Computed values

* gaseous Co(CO)2(NO)(NCMe), name: (acetonitrile)dicarbonyl(nitrosyl)cobalt: G0W0@ωB97X-D3(BJ)//ωB97X-D3(BJ) (remark: not checked against measurements; spin-contaminated) binding energy of occupied level 19 (counted from the highest, with levels of like energy grouped) 16.9 eV, binding energy of occupied level 20 (counted from the highest, with levels of like energy grouped) 18.3 eV, binding energy of occupied level 21 (counted from the highest, with levels of like energy grouped) 18.7 eV, binding energy of occupied level 22 (counted from the highest, with levels of like energy grouped) 18.9 eV, binding energy of occupied level 23 (counted from the highest, with levels of like energy grouped) 19.8 eV, binding energy of occupied level 24 (counted from the highest, with levels of like energy grouped) 21.4 eV
* gaseous W(O)Et4, name: tetraethyloxotungsten: G0W0@ωB97X-D3(BJ)//ωB97X-D3(BJ) (remark: not checked against measurements) binding energy of occupied level 19 (counted from the highest, with levels of like energy grouped) 19.4 eV, binding energy of occupied level 20 (counted from the highest, with levels of like energy grouped) 20.1 eV, binding energy of occupied level 21 (counted from the highest, with levels of like energy grouped) 23.7 eV, binding energy of occupied level 22 (counted from the highest, with levels of like energy grouped) 24.1 eV, binding energy of occupied level 23 (counted from the highest, with levels of like energy grouped) 27.3 eV
* gaseous WCl5(NHtBu), name: (tert-butylamido)pentachlorotungsten: G0W0@ωB97X-D3(BJ)//ωB97X-D3(BJ) (remark: not checked against measurements) binding energy of occupied level 19 (counted from the highest, with levels of like energy grouped) 16.6 eV, binding energy of occupied level 20 (counted from the highest, with levels of like energy grouped) 17.0 eV, binding energy of occupied level 21 (counted from the highest, with levels of like energy grouped) 19.3 eV, binding energy of occupied level 22 (counted from the highest, with levels of like energy grouped) 23.1 eV, binding energy of occupied level 23 (counted from the highest, with levels of like energy grouped) 24.4 eV, binding energy of occupied level 24 (counted from the highest, with levels of like energy grouped) 24.5 eV
* gaseous WF3Cl3, name: trichlorotrifluorotungsten: G0W0@ωB97X-D3(BJ)//ωB97X-D3(BJ) (remark: not checked against measurements) binding energy of occupied level 19 (counted from the highest, with levels of like energy grouped) 37.6 eV
* gaseous Ta(SiMe3)F4, name: tetrafluoro(trimethylsilyl)tantalum: G0W0@ωB97X-D3(BJ)//ωB97X-D3(BJ) (remark: not checked against measurements) binding energy of occupied level 19 (counted from the highest, with levels of like energy grouped) 17.3 eV, binding energy of occupied level 20 (counted from the highest, with levels of like energy grouped) 22.4 eV, binding energy of occupied level 21 (counted from the highest, with levels of like energy grouped) 23.3 eV, binding energy of occupied level 22 (counted from the highest, with levels of like energy grouped) 35.7 eV, binding energy of occupied level 23 (counted from the highest, with levels of like energy grouped) 36.5 eV
* gaseous Ru(PhEt)(chd), name: (1,3-cyclohexadiene)(ethylbenzene)ruthenium: G0W0@ωB97X-D3(BJ)//ωB97X-D3(BJ) (remark: not checked against measurements) binding energy of occupied level 19 (counted from the highest, with levels of like energy grouped) 15.9 eV, binding energy of occupied level 20 (counted from the highest, with levels of like energy grouped) 16.3 eV, binding energy of occupied level 21 (counted from the highest, with levels of like energy grouped) 17.4 eV, binding energy of occupied level 22 (counted from the highest, with levels of like energy grouped) 18.8 eV, binding energy of occupied level 23 (counted from the highest, with levels of like energy grouped) 19.2 eV, binding energy of occupied level 24 (counted from the highest, with levels of like energy grouped) 19.9 eV
* gaseous ZrCl(NMe2)2, name: chlorobis(dimethylamido)zirconium: G0W0@ωB97X-D3(BJ)//ωB97X-D3(BJ) (remark: not checked against measurements) binding energy of occupied level 19 (counted from the highest, with levels of like energy grouped) 27.3 eV, binding energy of occupied level 20 (counted from the highest, with levels of like energy grouped) 35.8 eV, binding energy of occupied level 21 (counted from the highest, with levels of like energy grouped) 36.3 eV
* gaseous Mo(CO)5(SMe2), name: pentacarbonyl(dimethyl sulfide)molybdenum: G0W0@ωB97X-D3(BJ)//ωB97X-D3(BJ) (remark: not checked against measurements) binding energy of occupied level 19 (counted from the highest, with levels of like energy grouped) 18.8 eV, binding energy of occupied level 20 (counted from the highest, with levels of like energy grouped) 20.5 eV, binding energy of occupied level 21 (counted from the highest, with levels of like energy grouped) 23.6 eV, binding energy of occupied level 22 (counted from the highest, with levels of like energy grouped) 25.9 eV, binding energy of occupied level 23 (counted from the highest, with levels of like energy grouped) 33.6 eV, binding energy of occupied level 24 (counted from the highest, with levels of like energy grouped) 34.3 eV
* gaseous Hf(NMe2)2(NEtMe), name: bis(dimethylamido)(ethylmethylamido)hafnium: G0W0@ωB97X-D3(BJ)//ωB97X-D3(BJ) (remark: not checked against measurements) binding energy of occupied level 19 (counted from the highest, with levels of like energy grouped) 23.7 eV, binding energy of occupied level 20 (counted from the highest, with levels of like energy grouped) 26.9 eV, binding energy of occupied level 21 (counted from the highest, with levels of like energy grouped) 38.9 eV, binding energy of occupied level 22 (counted from the highest, with levels of like energy grouped) 39.3 eV
* gaseous FeCl(CO)3, name: tricarbonylchloroiron: G0W0@ωB97X-D3(BJ)//ωB97X-D3(BJ) (remark: not checked against measurements; a ground state's spin is unsure) binding energy of occupied level 19 (counted from the highest, with levels of like energy grouped) 19.7 eV, binding energy of occupied level 20 (counted from the highest, with levels of like energy grouped) 20.1 eV, binding energy of occupied level 21 (counted from the highest, with levels of like energy grouped) 23.4 eV, binding energy of occupied level 22 (counted from the highest, with levels of like energy grouped) 35.8 eV
* gaseous RhF2(NH2), name: amidodifluororhodium: G0W0@ωB97X-D3(BJ)//ωB97X-D3(BJ) (remark: not checked against measurements; a ground state's spin is unsure) binding energy of occupied level 19 (counted from the highest, with levels of like energy grouped) 27.6 eV, binding energy of occupied level 20 (counted from the highest, with levels of like energy grouped) 28.4 eV, binding energy of occupied level 21 (counted from the highest, with levels of like energy grouped) 34.5 eV
* gaseous ZrCp(NMe2)3, name: (cyclopentadienyl)tris(dimethylamido)zirconium: G0W0@ωB97X-D3(BJ)//ωB97X-D3(BJ) (remark: not checked against measurements) binding energy of occupied level 19 (counted from the highest, with levels of like energy grouped) 22.4 eV, binding energy of occupied level 20 (counted from the highest, with levels of like energy grouped) 26.5 eV, binding energy of occupied level 21 (counted from the highest, with levels of like energy grouped) 26.6 eV, binding energy of occupied level 22 (counted from the highest, with levels of like energy grouped) 26.8 eV, binding energy of occupied level 23 (counted from the highest, with levels of like energy grouped) 35.7 eV